r²SCAN gives Mg2IrPt in Fm-3m a states at the Fermi level of 0.30 per eV per atom.

r²SCAN gives URh6In in P4/mmm a states at the Fermi level of 0.71 per eV per atom.

r²SCAN predicts that Hf2NiSb in P2_1/m has a states at the Fermi level of 0.68 per eV per atom.

r²SCAN gives Sc4PtGaO in Cmcm a states at the Fermi level of 0.59 per eV per atom.

r²SCAN gives Pd6AuSb2 in C2/m a states at the Fermi level of 0.42 per eV per atom.

r²SCAN gives Zr2CoSi in Amm2 a states at the Fermi level of 0.68 per eV per atom.

r²SCAN predicts that VNiIrGa in I-4m2 has a states at the Fermi level of 0.29 per eV per atom.

r²SCAN gives Y2Au3Si in Pmm2 a states at the Fermi level of 0.40 per eV per atom.

r²SCAN gives Ir3Ga4 in R-3m a states at the Fermi level of 0.44 per eV per atom.

r²SCAN gives CeRhZn in Pnma a states at the Fermi level of 0.91 per eV per atom.

r²SCAN predicts that Ba2SrMg9 in R-3m has a states at the Fermi level of 0.74 per eV per atom.

r²SCAN gives MnRhGe in P-62m a states at the Fermi level of 0.27 per eV per atom.

r²SCAN predicts that PdAg in P-6m2 has a states at the Fermi level of 0.49 per eV per atom.

r²SCAN gives V13Mo2 in P-1 a states at the Fermi level of 1.07 per eV per atom.

r²SCAN predicts that Ta6Al7 in R-3m has a states at the Fermi level of 0.65 per eV per atom.

r²SCAN gives LiPd2Sn in Fm-3m a states at the Fermi level of 0.37 per eV per atom.